Simulation summary

Q: What does GGA-PBE give for AgLiCl2 in Pmn2_1?
A: The mean electron effective mass is 0.44 m_e.